Calculated properties

strontium cadmium arsenide (Sr2Cd2As3) (C2/m) by r2SCAN+rVV10 -> B0 52 GPa
strontium tantalum oxide (Sr6Ta5O18) (R-3) by r2SCAN -> largest atomic magnetic moment 0.19 Bohr magnetons, saturation magnetization 0.03 T, modulus of the electron spin polarization P(EF) 29 %
Rb6K12Tm5IrV12O48 (P-31m) by r2SCAN -> volume 16.1 Å^3/atom
silver zinc aluminum telluride (AgZnAlTe3) (Cm), H_i defect by the study of a defect (r2SCAN+rVV10, against HSE06's band edges) -> defect formation energy for a midgap Fermi level, minimized over the allowed atomic chemical potentials 1.22 eV
eta2-CuAl (C2/m) by r2SCAN -> Fermi velocity (RMS average) 11.04 10⁵ m/s
ordered Bi2Te2.5S0.5 (Cm) by HSE06 -> calculated energy gap 0.67 eV
Si2HCl (P3m1) by HSE06 -> calculated energy gap 2.64 eV
barium zirconium selenide (Ba2ZrSe4) (P4_2/ncm) by r2SCAN -> E_form -2.05 eV per atom
lanthanum titanium tantalum oxide (LaTiTaO6) (P-31m) by G0W0@r2SCAN -> calculated smallest vertical QP gap minus fundamental QP gap (G₀W₀ without e–h interaction) 0.04 eV
Ta2MoN5 (Cmcm) by r2SCAN+rVV10 (remark: the magnetic order is undecided) -> largest atomic magnetic moment 0.39 Bohr magnetons, saturation magnetization 0.00 T, modulus of the electron spin polarization P(EF) 0.00 %, energy change from FM to the most stable non-FM ordering -3 meV per magnetic atom
Ba2PdAl2Si3S12 (I4/mcm) by r2SCAN -> ρ 2.81 g/cc, E_hull (compound itself excluded from the hull) 46 meV/atom, cohesive energy per atom 4.48 eV per atom
AlCrSbO6 (P4_2nm) by r2SCAN+U -> E_form -2.28 eV per atom